Calculated properties

## BaTi12Tc10Bi2 (space group P4/mmm, #123), rich: Ba
DFT-r2SCAN results
surface energy of the lowest termination of the easiest face at the Ba-rich limit: 0.62 J/m²